HSE06+D3 predicts that Be3F8LiNO [R3, #146] has a total magnetic moment per atom of 0.00 Bohr magnetons per atom.
r²SCAN predicts that Al3BCs4O16Ti4 [I-42m, #121] has a total magnetic moment per atom of 0.00 Bohr magnetons per atom.